DFT results

compound & functional & remark & result \\
\hline
Fm-3m BaF2(110) on I-42d AgGaS2(101) & r²SCAN+rVV10 & - & separation work 0.612 J/m^2; smallest cross-interface atomic separation 1.84 Å; interface dipole potential step ΔV -2.29 eV \\
film of Ho on AlSb(001) & r²SCAN with HSE06 band edges & this method failed a lab check: a barrier's change between two contacts on one III–V crystal; this method failed a lab check: a barrier's change between two nitrides or other such compounds on Si or Ge; 4f levels left out & Schottky barrier to the conduction band 0.599 eV; Schottky barrier to the valence band 0.973 eV \\
monoclinic Sr2B2O5(001)/t-ZrO2(001), coincidence cell 2 & r²SCAN+rVV10 with HSE06 band edges & - & valence band offset ΔEv (positive if lower in the substrate) 0.170 eV; conduction band offset ΔEc (positive if lower in the substrate) 0.645 eV \\
junction between SiGe (Ge content 68.75%) and SiGe (Ge content 62.5%), (001) orientation, at the in-plane lattice constant of Si & HSE06 with spin–orbit coupling & - & conduction band offset ΔEc (positive if lower in the first layer) -0.0213 eV; valence band offset ΔEv (positive if lower in the second layer) 0.0634 eV; computed band gap Eg of the first layer 0.651 eV; computed band gap Eg of the second layer 0.693 eV \\